- SrBiMn2O6 (I4mm, tetragonal): r2SCAN net magnetic moment μ 0.7 μ_B/atom
- RbGaSb2 (Cc, monoclinic): r2SCAN+rVV10 net magnetic moment μ 0.0 μ_B/atom
- CuCr2O4(SO4)2 (P-1): r2SCAN net magnetic moment μ 0.1 μ_B/atom
- CaHfN2 (P4/nmm, tetragonal): HSE06 net magnetic moment μ 0.0 μ_B/atom
- NaInF4 (P21/c): HSE06 net magnetic moment μ 0.0 μ_B/atom
- BaSn2S4 (Ama2, orthorhombic): r2SCAN net magnetic moment μ 0.0 μ_B/atom
- V5S8 (C2/m, monoclinic): r2SCAN net magnetic moment μ 0.0 μ_B/atom
- ZrNbNi2 (Pmma, orthorhombic): r2SCAN net magnetic moment μ 0.2 μ_B/atom
- Mg5As2Te2 (P-3m1, trigonal): r2SCAN+rVV10 net magnetic moment μ 0.0 μ_B/atom
- Hf3Te2 (I4/mmm, tetragonal): r2SCAN+D4 net magnetic moment μ 0.0 μ_B/atom
- TiVMoB7 (R-3m, rhombohedral): r2SCAN net magnetic moment μ 0.0 μ_B/atom
- TbSbS3 (Cmc2_1, orthorhombic): r2SCAN (remark: 4f moments left out) net magnetic moment μ 0.0 μ_B/atom
- Ca2Sn (P-62m): r2SCAN net magnetic moment μ 0.0 μ_B/atom
- K4HgP2 (R-3m): PBE net magnetic moment μ 0.0 μ_B/atom
- Cs5BiCrO3 (Cmcm, orthorhombic): r2SCAN net magnetic moment μ 0.0 μ_B/atom
- CsLuHfO4 (P-1): r2SCAN net magnetic moment μ 0.0 μ_B/atom